Task: estimate the detailed balance with unit sticking on optB88-vdW//rev-vdW-DF2 result for SiF₂ adsorbed on the Ni/Si-terminated NiSi(111) surface (remark: the same calculation in rev-vdW-DF2 missed its lab check on binding energies; some starts fell apart, so it may be short-lived).
Answer: lg(k_des/s⁻¹) at T = 200 °C -4.3, lg(k_des/s⁻¹) at T = 300 °C -0.6 and lg(k_des/s⁻¹) at T = 400 °C 1.9

Task: estimate the r2SCAN ΔSCF on r2SCAN+rVV10 geometries result for a surface Ir atom (bonded to 9 Ir, and to Cl of the adsorbate; 1.2 Å below the adsorbate-free surface's top heavy atom; one of 2 alike) beside reacted PCl3 (split into Cl2P (on Ir and O) and Cl (on Ir)) on 0.25 ML O(fcc)/Ir(111)-(2×2) (at a coverage of 0.98/nm²) (remark: its lab check passed, but had no case like this; other products may be lower).
Answer: binding energy of the Ir 4f7/2 photoemission line (zero at the Fermi level, calibrated using one measured line) 60.44 eV, EB(Ir 4f7/2) − EB(substrate Ir 4f7/2) -0.37 eV, initial-state contribution to the substrate-referenced iridium 4f7/2 binding-energy shift -0.41 eV and screening component of the substrate-referenced iridium 4f7/2 binding-energy shift 0.04 eV

Q: What does r2SCAN+rVV10 give for a 3-atom Ta cluster on α-cristobalite SiO₂(101) at 4.9 F nm⁻² (most stable structure that is 3D or stands on the surface)?
A: The smallest Ta-Ta separation within the cluster is 2.45 Å, the min. distance to a surface fluorine atom is 2.09 Å, the total Bader charge of the cluster is 1.21 e, the net spin magnetisation of the cluster by Hirshfeld partitioning is 1.0 μB and the E_adh (vs. isolated cluster at its as-adsorbed geometry, positive if bound) is 2.13 eV.

Task: estimate the r2SCAN+SOC result for Hf₂Al₃ in Fdd2 (r2SCAN-optimized geometry with lattice parameters c < a < b).
Answer: a-axis ρ₀λ figure of merit in the constant-mean-free-path approximation 20.9 ×10⁻¹⁶ Ω m², ρ₀λ product along b (constant mean free path approximation) 25.8 ×10⁻¹⁶ Ω m², resistivity–mean free path product for transport along c, constant-λ approximation 13.7 ×10⁻¹⁶ Ω m² and constant-mean-free-path ρλ (harmonic mean over the three principal axes) 18.8 ×10⁻¹⁶ Ω m²

Q: What does transition-state theory on rev-vdW-DF2//r2SCAN+rVV10 give for the reaction FC6H4NH2 → C6H5FN* + H* (by C-H scission) on bare (110) face of molybdenum (cell footprint 1.12 nm², gas pressure set to 10 Pa) (remark: this method missed its lab check on sticking probabilities; with estimated vibrations)?
A: The log10 of the rate constant from the adsorbed state in s⁻¹ at 250 °C is 6.4.

Task: estimate the DFT-r2SCAN result for polar orthorhombic Hf₀.₅Zr₀.₅O₂ (space group Pca2₁) (biaxially strained (-2%) (111) film, one Hf₁₆Zr₁₆O₆₄ special quasi-random supercell, monodomain state, direction 1 the long axis and direction 3 the polar axis, with P measured from fluorite) (remark: not checked against measurements).
Answer: stiffness coefficient C11 428 GPa, stiffness coefficient C22 420 GPa, stiffness coefficient C33 402 GPa, stiffness coefficient C23 141 GPa, stiffness coefficient C13 133 GPa and stiffness coefficient C12 175 GPa

Q: What does r2SCAN+rVV10 give for α-In₂Se₃-like monolayer Ga₂Se₃ (uniform polarization reversal at fixed lattice, starting with the fourfold metal below and sixfold above, s is the path length over all atoms) (remark: not checked against measurements)?
A: The electric potential of the vacuum above relative to the vacuum below at s = 0.29 Å is -1.26 V, the electric potential of the vacuum above relative to the vacuum below at s = 0.68 Å is -1.09 V, the electric potential of the vacuum above relative to the vacuum below at s = 1.07 Å is -0.83 V, the electric potential of the vacuum above relative to the vacuum below at s = 1.43 Å is -0.57 V, the electric potential of the vacuum above relative to the vacuum below at s = 1.65 Å is -0.41 V and the electric potential of the vacuum above relative to the vacuum below at s = 1.98 Å is -0.22 V.

Q: What does DFT-HSE06 give for the Ga–Ga complex (Ga_Si–Ga_Si) in Si (charge -1, spin 1/2, about D3d symmetry, nucleus: Si with 4 Si at 2.35 to 2.36 Å, 3.75 Å from the atom with the most spin, mean of 6 alike) (remark: the isotropic part lacks core polarization)?
A: The A_iso(²⁹Si) is -18.7 MHz and the axial spin-dipolar term b of the ²⁹Si A-tensor (A∥ = a_iso + 2b) is -3.86 MHz.

Q: What does r2SCAN+rVV10 give for the reaction BuPO3H2 → O2P(OH)Bu* + H* (by O-H scission, on the surface's metal atoms; BuPO3H2 = butylphosphonic acid) on bare cubic TaN(100), distorted (A = 1.54 nm² per cell) (remark: this method missed its lab check on barriers; a structure isn't fully relaxed; the adsorbed molecule has all but reacted; the ideal slab's distortion is peculiar to this cell)?
A: The activation energy Ea referenced to the adsorbed state is 0.88 eV.

Q: What does r2SCAN-D4//ωB97X-D3(BJ) give for the gas-phase ion-pair formation e⁻ + SnEtCl → SnCl⁻ + C2H5⁺ + e⁻ (remark: not checked against measurements)?
A: The thermodynamic threshold energy at 0 K is 8.78 eV.

Task: estimate the r2SCAN ΔSCF result for a Zn atom (neighbours O at 1.96, 1.98 and 2.15 Å; H at 1.61 Å; nearest metal Zn at 2.89 Å; 1.61 Å from the defect) at an O vacancy holding two H (charge 0; as two H on metals; the missing O was bonded to 2 In and 1 Zn; nearest metals Zn at 1.9 Å, In at 2.0 Å, In at 2.1 Å, In at 3.1 Å and In at 3.4 Å) in amorphous oxide of In and Zn in the atomic ratio 1:1 (remark: not checked against measurements; a learned potential made the glass; includes a lasting rearrangement of the glass).
Answer: EB(Zn 2p) − ⟨EB(Zn 2p, defect-free film)⟩ 0.34 eV

Task: estimate the rev-vdW-DF2 result for the band of the bend of OH bonded to two Al (3 modes per cell) at the reacting site after the step O-H* + SiCl4 → O-SiCl3* + HCl on hydroxyl-covered (0001) face of alpha-Al₂O₃ with 15.3 bridged OH groups/nm² (in-plane cell area of 1.4 nm²) (remark: such values missed their lab check in r2SCAN+rVV10; the product may have lower forms; less sure, as it couples to atoms that were held).
Answer: intensity-weighted mean harmonic frequency 846 1/cm

Task: estimate the scalar-relativistic r2SCAN result for an isolated neutral In–Sb atom pair (lowest-energy electronic solution found).
Answer: HOMO energy at 1.4 Å -6.40 eV, HOMO energy at 1.5 Å -6.20 eV, HOMO energy at 1.6 Å -6.02 eV, HOMO energy at 1.8 Å -5.69 eV, HOMO energy at 2 Å -5.40 eV and HOMO energy at 2.2 Å -5.15 eV

Task: estimate the r2SCAN+rVV10 result for the etch step *AlF + *NH + HF(g) + HF(g) → *AlF-F + *NH-H + HF(g) (HF splitting its H-F bond over AlF and NH, with a second HF as the proton's relay) on F/H-terminated AlN(101̄0) (one F per surface Al, one H per surface N) (simulation cell of 0.93 nm²).
Answer: E_HOMO − E_vac of the slab before reaction -8.55 eV, lowest unoccupied level of the slab relative to the vacuum level before reaction -3.28 eV and dipole change Δμ per cell along the outward surface normal (TS minus starting surface) 0.13 e Å

Task: estimate the CCSD(T)//ωB97X-D3(BJ) result for the gas-phase reaction e + Se(OH) → OH⁺ + Se + 2e (remark: not checked against measurements).
Answer: thermodynamic threshold energy at 0 K 15.69 eV

Q: What does RPBE on r2SCAN geometries give for vacancy-assisted Ni migration in Rh in Fm3̄m (Rh-site substitutional–vacancy pair, vacancy also on the Rh site) (remark: not checked against measurements)?
A: The barrier to long-range 3D migration is 1.51 eV, the highest saddle-point energy for solute jumps, relative to the most stable solute–vacancy pair is 1.10 eV and the solute–vacancy binding energy (positive = attractive) is 0.05 eV.

Task: estimate the HSE06 on r2SCAN geometries result for slip by 1/2[110] on (001) in GaN in F-43m (between atomic planes 1.12 Å apart) (remark: not checked against measurements).
Answer: unstable stacking energy, atoms relaxed only perpendicular to the fault plane 5206 mJ/m²

Task: estimate the DFT-r2SCAN result for an indium–phosphorus divacancy (V_In–V_P) in InP (net charge 0 e).
Answer: ⟨q_Bader⟩ over 3 P atoms at 2.9 Å from the defect centre -0.67 e, ⟨q_Bader⟩ over 3 In atoms at 3.7 Å from the defect centre 0.76 e, ⟨q_Bader⟩ over 6 In atoms at 4.3 Å from the defect centre 0.79 e, ⟨q_Bader⟩ over 3 In atoms at 5.1 Å from the defect centre 0.80 e and ⟨q_Bader⟩ over 2 P atoms at 5.3 Å from the defect centre -0.82 e

Q: What does RPBE + a wind-force scattering model give for the hop of a host Ni atom into an adjacent Ni vacancy in NiSi₂ in Fm3̄m (d = 3.81 Å, Δ(x, y, z) = (0, 0.5, 0.5) in fractional coordinates) (remark: the same calculation in r2SCAN missed its lab check; the real crystal may never be dilute in its defects; may depend on the cell's size; its sign is often wrong in transition metals; the jump passes through an intermediate minimum)?
A: The electromigration wind-force coefficient K, Z*_wind × ρ, with j parallel to the jump vector (negative = force in the direction of electron flow) is -224 μΩ-cm.

Q: What does ωB97M-V//ωB97X-D3(BJ) give for the reaction AsOBr(g) + e⁻ → AsBr⁺(g) + O⁻(g) + e⁻ (remark: not checked against measurements)?
A: The thermodynamic threshold energy at 0 K is 12.28 eV.

Task: estimate the r2SCAN on r2SCAN+rVV10 geometries result for a surface Hf atom (bonded to 6 O, and to O of the adsorbate; 1.9 Å below the adsorbate-free surface's top heavy atom) beside intact adsorbed N2O on hydroxyl-covered monoclinic HfO₂(1̄11) with OH densities of 2.3 nm⁻² (terminal) and 2.3 nm⁻² (bridging) (at a coverage of 0.76/nm²).
Answer: atoms-in-molecules (AIM) charge on Hf in the ground state 2.64 e and atoms-in-molecules (AIM) charge on Hf with the core vacancy present and its charge counted 2.78 e

Task: estimate the DFT-PBEsol result for a freestanding 1.2-nm-thick (110)-oriented thin film of CoAl in Pm3̄m (6-atomic-layer slab, ordered F adsorption on the top side at a coverage of 8.9 × 10¹⁴ atoms/cm²) (remark: not checked against measurements).
Answer: fluorine adsorption energy ΔE_ads per adatom (referenced to ½ F₂, negative if favorable, without zero-point correction) -3.72 eV

Task: estimate the ωB97M-V/SMD//B3LYP-D4 result for Sn–N bond breaking by HF(aq) aided by H₃O⁺(aq) at an oxidized tin nitride surface (cluster model: Sn(OH)₃-NHSn(OH)₃) (3 additional explicit water molecules, 1 M preassociated etchant, incoming ligand binds to the metal first) (remark: this method missed its lab check; the change with temperature is unreliable; the metal has fewer neighbors than in many solids, so may react far more easily than its film; the metal may hold too few waters; ωB97M-V's barriers on metals are below measured ones; forms with a further bridge, which can be much lower, were left out).
Answer: activation free energy at 80 °C (largest rise from the reactants or any earlier minimum) 82.1 kJ/mol and log10 of the pseudo-first-order Eyring rate constant per bond in s⁻¹ at 80 °C and 1 mol/L preassociated etchant 0.7

Q: What does r2SCAN+rVV10 give for t-Hf₀.₅Zr₀.₅O₂:Ga (P42/nmc) with 6.25% Ga on the cation sublattice and 1.56% charge-compensating V_O on the O sublattice (on a (111) polar-phase template at -1% epitaxial strain, in its own energetically favored orientation, one Hf₁₅Zr₁₅Ga₂O₆₃ quasirandom configuration) (remark: the tetragonal cell is distorted, and is tetragonal only on average)?
A: The V/N_cation is 33.18 Å³ and the in-plane film stress, averaged over the two in-plane directions (tensile > 0) is 0.0 GPa.